Calculated properties

tetragonal MnFeCu2Te4 (P-42m, no. 111) was studied in hybrid DFT (HSE06) (remark: not the ground state), where its calculated bandgap equals 0.0 eV.
A (100)-oriented surface of tetragonal Na4InBr5 (I4/m, no. 87) (14.4 Å slab) was studied in hybrid DFT (HSE06), where its calculated bandgap equals 2.9 eV.
A (100)-oriented film of Ir4Al (~9 Å thick ({310} of the parent cubic lattice)) was studied in HSE12s, where its calculated bandgap equals 0.0 eV.
Within hybrid DFT (HSE06), a (010) film of ZrRuIn (about 12 Å thick ({001} on the underlying tetragonal axes), with Cd for the outermost In) is found to have a calculated bandgap of 0.0 eV.
TaMn2Cr3 (Amm2) was studied in hybrid DFT (HSE06), where its calculated bandgap equals 0.0 eV.
Within HISS, a (110)-oriented surface of monoclinic Mg2Si3O8 (C2/m, no. 12) (14.2 Å slab) is found to have a calculated bandgap of 7.2 eV.
Within hybrid DFT (HSE06), a (010)-oriented surface of monoclinic TaW4Mo (P21/m, no. 11) (8.9 Å slab) is found to have a calculated bandgap of 0.0 eV.
Within hybrid DFT (HSE06), a (110)-oriented surface of orthorhombic ZrO2 (Pca21, no. 29) (7.3 Å slab) is found to have a calculated bandgap of 5.2 eV. In experiments on bulk ZrO2 (phase not stated), the band gap is 5.8 eV (indirect).
triclinic AlGa3PAs2Sb (P1, no. 1) was studied in hybrid DFT (HSE06), where its calculated bandgap equals 1.4 eV.
tetragonal RbGdTe4 (P4/nbm, no. 125) was studied in hybrid DFT (HSE06) (remark: doubtful: the k-points may have missed a band edge, or a crossing of bands), where its calculated bandgap equals 0.6 eV.
Within DFT-PBEsol, monoclinic NiTa2S6 (C2/m, no. 12) is found to have a calculated bandgap of 0.0 eV.
tetragonal FeCo5Zn2 (I4/mmm, no. 139) was studied in DFT (r2SCAN), where its calculated bandgap equals 0.0 eV.
Within CAM-B3LYP, monoclinic BaHfAsPO8 (Cm, no. 8) is found to have a calculated bandgap of 9.6 eV.
monoclinic Ag2TaPO6 (C2/m, no. 12) was studied in hybrid DFT (HSE06), where its calculated bandgap equals 3.9 eV.
rhombohedral H6SeSBr2 (R3m, no. 160) was studied in DD-r2SCANH, where its calculated bandgap equals 6.5 eV.
Within DFT (LDA), a (101) film of V5W4Ru (about 9 Å thick ({510} on the underlying cubic axes), with Ta for the outermost V) is found to have a calculated bandgap of 0.0 eV.